DFT results

YAlC [Cmcm], (011) surface plane by r²SCAN => work function 3.10 eV
L10 MnPd [P4/mmm], (101) surface plane by r²SCAN => work function 4.67 eV
V5SiB2 [I4/mcm], (001) surface by r²SCAN => work function 4.69 eV
V4Si2C [Pbam], (011) surface plane by r²SCAN => work function 3.73 eV
CaLuMn4Si4 [P4/mmm], (001) surface by r²SCAN => work function 2.60 eV
V [Im-3m], (411) surface by r²SCAN => work function 3.81 eV [observed: V (Im-3m): work function 4.1 eV (value at 0 K)]
Fe5B2 [C2/c], (310) surface plane by r²SCAN => work function 4.54 eV
V3GeC [Cmcm], (130) surface plane by r²SCAN => work function 4.53 eV
Hf2Co [Fd-3m], (100) surface plane, NSP calculation by r²SCAN => work function 3.63 eV
MnFeCo2 [Fm-3m], (210) surface plane by r²SCAN => work function 4.12 eV
La2InN [Cmcm], (001) surface plane by r²SCAN => work function 2.61 eV
HoMn6Sn6 [P6/mmm], (10-11) surface plane by r²SCAN => work function 4.36 eV
Zr4N [Cmce], (110) surface plane by r2SCAN+rVV10 => work function 3.49 eV
Nd2Rh2Pd4B [P4/mmm], (103) surface plane by r²SCAN => work function 3.54 eV
Mn2Au5 [C2/m], (112) surface plane by r²SCAN => work function 4.77 eV
ThMn6Ga2Sn4 [P6/mmm], (11-22) surface plane by r²SCAN => work function 3.92 eV
ZrAuIn [F-43m], (210) surface plane by r2SCAN+rVV10 => work function 4.12 eV
Pd3B [C2/m], (131) surface plane by r²SCAN => work function 4.90 eV
V2B [I4/m], (310) surface plane by r²SCAN => work function 4.14 eV
Ta6Zn7 [R-3m], (11-20) surface by r²SCAN => work function 4.67 eV
CaNiGe2 [Cmcm], (100) surface plane, NSP calculation by r²SCAN => work function 3.75 eV
Ag5Zn4Al [P4/mmm], (112) surface by r²SCAN => work function 4.33 eV
Rh2TaGa [I4/mmm], (112) surface plane by r²SCAN => work function 4.53 eV
Hf3P [P4_2/n], (001) surface plane by r²SCAN => work function 3.92 eV